- Na2Pb2Se3 [C2/m]: PET-OMat-S (machine-learned potential) bulk modulus 21 GPa